Computed values

* LaRuGe (P4/nmm), (100) surface, 4.3 Å film: HISS E_vac − E_F 3.39 eV
* Mg3YCu3 (P63/m), (0001) surface, 6.5 Å film: DFT-PBEsol E_vac − E_F 3.70 eV
* Al₂Cu₂Ni, slab cut parallel to the (010) plane, film thickness ca. 7 Å, Miller indices {001} in the underlying tetragonal lattice, Ga substitution at the outermost Al positions: DFT-HSE06 E_vac − E_F 4.45 eV
* OsSbTe (P2₁/c), (010)-oriented surface, d_slab = 9.8 Å: optB88-vdW E_vac − E_F 4.62 eV
* Co₅Ga₂Mn (I4/mmm), (100)-oriented surface, d_slab = 4.0 Å: DFT-HSE06 (remark: doubtful) E_vac − E_F 4.30 eV
* BCCoZr (P4/nmm), (100)-oriented surface, d_slab = 8.4 Å: DFT-PBEsol E_vac − E_F 4.36 eV
* C₃Hf₂Ta₂ (R3m), (11-20)-oriented surface, d_slab = 8.0 Å: DFT-HSE06 E_vac − E_F 3.34 eV
* N₃Zr₄ (I4/mmm), (100)-oriented surface, d_slab = 11.4 Å: DFT-PBEsol E_vac − E_F 2.81 eV